With r2SCAN+D3(BJ), we obtain for Ba4SnPbO8 (Cmmm) (remark: doubtful: the cell and its end members may not have kept one structure) an E_mix (ref. Ba2PbO4 and Ba2SnO4, both I4/mmm) of 0.881 meV per atom.